DFT results

When Fe3O2F5 in Cmmm is calculated with r²SCAN+U, the calculated density is 3.70 g/cc and the energy relative to competing phases is 89 meV atom⁻¹.
When HgAu2SnSe4 in Pc is calculated with r²SCAN+rVV10, the calculated density is 7.79 g/cc and the cohesive energy of the solid is 3.01 eV per atom.